At the ωB97M-V//ωB97X-D3(BJ) level, the fragmentation pathway [SbCl2]⁺ → SbCl + [Cl]⁺ (gas phase) (remark: not checked against measurements) shows an energy change on dissociation at 0 K of 7.88 eV.

According to LDA on r²SCAN+rVV10 geometries, an isolated slab with 8 metal-atom layers built from bulk P42/nmc HfO2 in the (001) orientation (indexed on a 3.6 × 3.6 × 5.2 Å cell, with 2 × (O replaced by 2 F) on each face per 25 Å² cell) (remark: not checked against measurements) has an E(parent bulk) − E(monoclinic P21/c bulk) of 114.6 meV per cation.

According to ωB97M-V//ωB97X-D3(BJ), the gas-phase dissociative electron attachment e⁻ + V(SH) → V⁻ + SH (remark: not checked against measurements) has a 0 K thermochemical limit for the reaction of 2.68 eV.

According to r²SCAN on r²SCAN+rVV10 geometries, a Cl atom (bonded to 3 Ru of the surface) of adsorbed atomic Cl on Ru(0001)-(2×2) with 0.25 ML of O in hcp sites (coverage 0.99 per nm²) has a ground-state QTAIM charge of Cl of -0.41 e, a net Bader charge of the core-ionized chlorine atom, core-hole charge included of 0.01 e and a Bader electron gain ΔN of the adsorbate in response to core ionization (overestimates the transferred charge) of 0.58.

At the r²SCAN+rVV10//rev-vdW-DF2 level, an adlayer of (CH3)3CN on Si-terminated tetragonal WSi2(112) (1.66 nm² cell) (remark: not checked against measurements) shows an average formation energy per adsorbate at a coverage of 0.6 nm⁻², relative to gas-phase CH4, NH3 and H2 of 1.99 eV, an average formation energy per adsorbate at a coverage of 1.2 nm⁻², relative to gas-phase CH4, NH3 and H2 of 2.04 eV, an average formation energy per adsorbate at a coverage of 1.8 nm⁻², relative to gas-phase CH4, NH3 and H2 of 2.09 eV, an average formation energy per adsorbate at a coverage of 2.4 nm⁻², relative to gas-phase CH4, NH3 and H2 of 2.12 eV and an average formation energy per adsorbate at a coverage of 4.2 nm⁻², relative to gas-phase CH4, NH3 and H2 of 2.90 eV.

According to ωB97M-V//PBE0-D3(BJ) in PySCF, the gas-phase reaction HiPr-amd → CH3CH(CH3)NHC(CH3)N + CH3CHCH3 (HiPr-amd: N,N'-diisopropylacetamidine) (remark: not checked against measurements) has a Δ_rH(298 K) of 322.2 kJ mol⁻¹.

At the GGA-PBEsol level, the band of the antisymmetric deformation of CH3 bonded to N (8 modes per cell) at the reacting site after the step O-H* + HfCp(NMe2)3 → O-Hf(C5H5)(NMe2)2* + HNMe2 on Q³ α-cristobalite SiO2(101) surface (4.9 SiOH nm⁻²) (1.6 nm² cell) (remark: not checked against measurements; the product may have lower forms; rough, from few k-points) shows a per-cell infrared absorption intensity summed over x and y in the surface plane of 93 km/mol.

At the r²SCAN level, the recoil ejection of H from the surface of Si0.5Ge0.5(100), with OH on each dimer's Si and H on its Ge, on alternate sides of the row (kick along the outward normal to the H atom, which has 1 H-O bond to the surface and is outermost, 1.22 nm² cell at 0 K) (remark: not checked against measurements) shows a vertical dissociation energy for removing a neutral hydrogen atom at fixed geometry of 4.43 eV.

At the rev-vdW-DF2 level, the reaction Al(N(CH3)2)3* + Ti(N(CH3)2)2Cl2* → Al(N(CH3)2)3Cl* + Ti(N(CH3)2)2Cl* on Al-terminated γ-TiAl(110) (remark: this method missed its lab check) shows a transition-state energy relative to the separately adsorbed reactants of 1.57 eV.

According to optB88-vdW//r²SCAN+rVV10, the reaction MoO2(acac)2 → MoO(acac)2* + O* (MoO2(acac)2 = bis(acetylacetonato)dioxomolybdenum) at a full inhibitor layer of aniline (bound by aniline → C6H6N* + ½ H2; 2.6 per nm²) on clean Mo(110) (1.54 nm² cell) (remark: not checked against measurements) has a reaction energy to the adsorbed products, relative to the separated reactants of -1.72 eV.

At the transition-state theory on rev-vdW-DF2//r²SCAN+rVV10 level, the reaction Ru(tmm)(CO)3 → Ru(tmm)(CO)2* + CO (Ru(tmm)(CO)3 = tricarbonyl(trimethylenemethane)ruthenium) at a full inhibitor layer of acetylacetone (enol) (bound by Hacac + OH* → C5H7O2* + H2O; 3.1 per nm²) on a-Ta2O5 with a surface OH coverage of 4.7 per nm² (1.27 nm² cell, gas at 10 Pa) (remark: not checked against measurements; an unconfirmed saddle; one patch of a glass that a learned potential made; the slab has a lower form; with estimated vibrations) shows an Arrhenius parameter E_a for the rate constant from the adsorbed state at 250 °C of 1.98 eV, a log10 of the forward rate constant from the adsorbed state (s⁻¹) at 250 °C of -6.3, a log10(k_rev/s⁻¹) at 250 °C of 8.8 and a log10 of the reactive uptake coefficient at 250 °C of -18.9.

According to r²SCAN ΔSCF, an O atom (neighbours Ga at 1.89 Å (which has 5 O), In at 2.08 Å (6 O), In at 2.12 Å (6 O); 2.73 Å from the defect) at interstitial H (charge -1; as H on metal; nearest metals In at 1.7 Å, In at 2.4 Å, In at 3.1 Å, Zn at 3.3 Å and Zn at 3.6 Å) in amorphous InGaZnO_x (In/Ga/Zn molar ratio 4/2/3) (remark: not checked against measurements; a learned potential made the glass; usually not the lowest form at this charge; without the cell's charged background, about 0.2 eV higher per unit of positive charge) has an E_B(O 1s) − ⟨E_B(O 1s, defect-free film)⟩ of -0.29 eV.

At the PBEsol on HSE06 geometries level, the point defect C(O) in monoclinic ZrHfO4 (Pc) (polar orthorhombic phase, Hf and Zr in alternate (001) planes, charge -1, spin 1/2, on the O site with 2 Hf and 2 Zr at a mean 2.19 Å, about C1 symmetry, nucleus: Zr with 6 O at 2.04 to 2.32 Å and 1 C at 2.19 Å, 2.19 Å from the atom with the most spin) (remark: this charge is never the stable one; the isotropic part lacks core polarization) shows an anisotropic component (A∥ − A_iso)/2 of the ⁹¹Zr hyperfine tensor of -8.36 MHz.

At the r²SCAN level, Ni-site Zr at the [1-10] symmetric tilt Σ3 (112) grain boundary in CsCl-type NiAl (one solute atom per 0.80 nm²) (remark: not checked against measurements) shows a ΔW_sep per solute atom (Rice-Wang), solute at the most stable site of either fracture surface, negative for embrittlement of -1.66 eV, a ΔW_sep (solute at its lowest-energy fracture-surface site) of -0.33 J/m2 and a free-surface segregation energy ΔE_seg^FS in NiAl, relative to the solute on a substitutional bulk site, for the most stable site on either fracture surface (negative = segregation favored) of -2.62 eV.

According to rev-vdW-DF2, a single Co adatom on 4H-SiC(0001), with one H on each top Si atom (including any reaction with the surface) (remark: the same calculation in r2SCAN+rVV10 missed its lab check; it reacts with the surface, and a lower structure may well be missing) has an atomic binding energy to the surface, referenced to the atom in vacuum (positive if bound) of 2.66 eV.

At the HSE06 ΔSCF on r²SCAN+rVV10 geometries level, a surface O atom (bonded to H and 2 Al, and to B of the adsorbate; donating 2 H bonds to O; 0.2 Å above the adsorbate-free surface's top heavy atom) beside intact adsorbed BF3 on hydroxylated α-Al2O3(0001) slab carrying 15.3 bridging OH groups per square nanometer of surface (coverage 0.73 per nm²) (remark: its lab check passed, but had no case like this) shows a BE(O 1s) relative to E_vac of the surface prior to adsorption (single-line experimental calibration) of 537.19 eV and a ΔE_B(O 1s) relative to the substrate line of 3.03 eV.

According to r²SCAN, an O atom (bonded to 2 In, 1 Ga and 1 Zn; 3.32 Å from the defect) at an O vacancy (charge +2; the missing O was bonded to 1 In, 1 Ga and 1 Zn; nearest metals In at 2.8 Å, Zn at 2.9 Å, Ga at 3.1 Å, In at 3.3 Å and Ga at 3.5 Å) in amorphous In-Ga-Zn oxide (In:Ga:Zn = 2:3:1) (remark: such values missed their lab check; a learned potential made the glass; includes a lasting rearrangement of the glass) has a ¹⁷O NMR quadrupolar coupling parameter C_Q of -2.80 MHz and an EFG tensor asymmetry of 0.74.

According to r²SCAN+rVV10, H2 adsorbed on β-Si3N4(0001) with 6.0 OH and 6.0 NH per nm², carrying the product of O-H* + MoO2Br2 → O-MoO2Br* + HBr (1.50 nm² cell) (remark: the reference surface relaxed to a lower form; the slab has a lower form) has a change in the cell's dipole moment on adsorption (positive if its positive end points outward) of 0.05 e Å, a ΔE_ZPE of adsorption of 0.07 eV and a harmonic-limit adsorption entropy at 250 °C, 1 bar of -78 J/(mol K).

At the r²SCAN+rVV10//rev-vdW-DF2 level, solid Ti(C11H13N3)(NMe2)2 (C11H13N3 has SMILES CN(Cc1ccc[n-]1)Cc1ccc[n-]1) (molecular crystal, space group P212121, 4 formula units per primitive cell) (remark: the same calculation in rev-vdW-DF2 missed its lab check on differences between like compounds) shows a ΔE_sub (static, no vibrations) of 130.2 kJ mol⁻¹ and a ΔH_sub(298 K) estimated as ΔE_static − 2RT of 125.2 kJ mol⁻¹.

At the ωB97M-V/SMD//B3LYP-D4 level, the cleavage of the Si–O bond by HF in water for the Si(OSiH3)F2-OSiH3 cluster model of SiO2 (4 further explicit waters, etchant at 1 mol/L, associative path) (remark: this method missed its lab check; the change with temperature is unreliable) shows a ΔG‡ at 80 °C (maximum rise in G from the reactants or any prior minimum) of 53.9 kJ mol⁻¹ and a decadic logarithm of the Eyring–Polanyi rate per bond in s⁻¹ at 80 °C with etchant at 1 mol dm⁻³ of 4.9.

According to r²SCAN, an O atom (bonded to 2 Ga and 1 Zn; 3.88 Å from the defect) at interstitial H (charge -1; as a hydroxyl; nearest metals Zn at 2.5 Å, Ga at 2.5 Å, In at 2.7 Å, Ga at 2.8 Å and Ga at 2.8 Å) in amorphous In-Ga-Zn oxide (In:Ga:Zn = 2:2:1) (remark: not checked against measurements; a learned potential made the glass; metals trap two of the electrons, and in HSE06 such forms are almost never as stable as charge +1; without the cell's charged background, about 0.2 eV higher per unit of positive charge; with the core hole its sign may differ) has an O 1s XPS binding energy shift (initial-state approximation) referenced to the mean of all O sites in the defect-free film of -0.01 eV and a ΔE_B(O 1s, initial state) with respect to the same site in the defect-free cell of 0.02 eV.

At the transition-state theory on optB88-vdW//r²SCAN+rVV10 level, the reaction nPrCOOH → C4H7O2* + H* (by O-H scission, with the H going to the surface's N; nPrCOOH = butanoic acid) on TiN(100) (clean surface) (1.16 nm² cell, gas at 10 Pa) (remark: r2SCAN+rVV10 missed its lab check on sticking probabilities; the product can fall back, so it assumes a further step that takes 1 s; the saddle may be that of another motion) shows a base-10 logarithm of the per-site net rate in s⁻¹ at 150 °C, assuming no competing reactions of 4.4, a base-10 logarithm of the per-site net rate in s⁻¹ at 250 °C, assuming no competing reactions of 2.8, a base-10 logarithm of the per-site net rate in s⁻¹ at 350 °C, assuming no competing reactions of 0.2 and a base-10 logarithm of the per-site net rate in s⁻¹ at 450 °C, assuming no competing reactions of -1.8.

At the RPBE//rev-vdW-DF2 level, adsorbed Rh(c-CCHCHCHCH)(C2H4)2 on Rh(111) (remark: the same calculation in rev-vdW-DF2 missed its lab check) shows a formation energy with Rh(s), CH4(g) and H2(g) as reference states of 11.08 eV.

At the scalar-relativistic r²SCAN level, a neutral Ru atom interacting with a neutral Re atom in vacuum (lowest electronic state found, head-on collision, by centre-of-mass energy) (remark: not checked against measurements) shows an internuclear separation at closest approach for E = 300 eV of 0.946 angstrom, an internuclear separation at closest approach for E = 1000 eV of 0.721 angstrom and an internuclear separation at closest approach for E = 3000 eV of 0.531 angstrom.